| Crystal | Space group | Case | Theory | Remark | Result |
|---|---|---|---|---|---|
| ordered NbAs₀.₁₂₅P₀.₈₇₅ | Cmm2 | biaxial ε_∥ = +0.8%, (010) plane | DFT (r2SCAN) | - | DOS within ~0.4 eV of E_F 0.235 states/eV per atom; E_strained − E_unstrained 2.032 meV atom⁻¹; mean in-plane stress (negative in compression) 2.460 GPa |
| barium niobium tin oxide Ba₂NbSnO₆ | Fm3̄m | - | hybrid DFT (HSE06) | - | DOS within ~0.4 eV of E_F 0.142 states/eV per atom |
| La₆As₂SbBi₃ | C2/m | under 1.5 GPa pressure | DFT (r2SCAN) | - | DOS within ~0.4 eV of E_F 0.145 states/eV per atom |
| TlInS | P3m1 | - | MS2 | doubtful | DOS within ~0.4 eV of E_F 0.227 states/eV per atom |
| Mn-Mo-Co compound MnMoCo₂ | P4/mmm | - | AM05 | - | DOS within ~0.4 eV of E_F 0.910 states/eV per atom; spin polarization near E_F 1.04 %; maximum atom-resolved spin moment 1.333 μ_B |
| NbReMo2Se8 | Pmm2 | +1.5% biaxial strain in the (010) plane | r2SCAN+rVV10 | - | DOS within ~0.4 eV of E_F 0.395 states/eV per atom; E_strained − E_unstrained 5.728 meV atom⁻¹; mean in-plane stress (negative in compression) 2.963 GPa |
| tantalum digermanide | I4/mcm | - | sX-LDA | - | DOS within ~0.4 eV of E_F 0.528 states/eV per atom |
| Mg-Cd-Ir compound MgCd₂Ir₉ | Imm2 | - | DFT (r2SCAN) | - | DOS within ~0.4 eV of E_F 0.616 states/eV per atom; max. Γ phonon freq. (computed cell) 327.6 cm^-1; mixing enthalpy with respect to Imm2 MgIr₃ and Imm2 CdIr₃ -4.675 meV atom⁻¹ |
| Cd4Cu4S7Se | P3m1 | - | DFT-PBEsol | - | DOS within ~0.4 eV of E_F 0.609 states/eV per atom |
| Sc-Au-Ag compound Sc₂Au₃Ag | P4mm | - | DFT (r2SCAN) | - | DOS within ~0.4 eV of E_F 0.335 states/eV per atom |
| niobium vanadium boride NbVB₄ | Pmmm | (1+1) SL | PBEsol+SOC | - | DOS within ~0.4 eV of E_F 0.418 states/eV per atom |
| Pd-Cu-Sn compound Pd₂CuSn | Fmmm | - | DFT (r2SCAN) | - | DOS within ~0.4 eV of E_F 0.376 states/eV per atom; max. Γ phonon freq. (computed cell) 208.4 cm^-1 |
| Ru-Pd-Al compound RuPd₂Al₃ | P4/mmm | - | DFT (r2SCAN) | - | DOS within ~0.4 eV of E_F 0.282 states/eV per atom; max. Γ phonon freq. (computed cell) 400.8 cm^-1 |
| MnTiBaAs₂O | Pmmm | - | DFT-PBEsol | - | DOS within ~0.4 eV of E_F 0.565 states/eV per atom; spin polarization near E_F -5.96 %; max. Γ phonon freq. (computed cell) 610.9 cm^-1; maximum atom-resolved spin moment 2.757 μ_B |
| LiMgSc2Pt2 | P-1 | - | r2SCAN+SOC | - | DOS within ~0.4 eV of E_F 0.551 states/eV per atom; mixing enthalpy with respect to Cmcm MgScPt and Cmcm LiScPt -0.514 meV atom⁻¹ |
| Ti-Ru compound Ti₄Ru | R3̄m | - | hybrid DFT (HSE06) | - | DOS within ~0.4 eV of E_F 0.555 states/eV per atom; arithmetic mean of the Voigt and Reuss shear moduli 82.50 GPa; VRH Young's modulus 210.4 GPa; single-crystal elastic constant C11 256.9 GPa; single-crystal elastic constant C12 102.4 GPa; single-crystal elastic constant C13 90.27 GPa |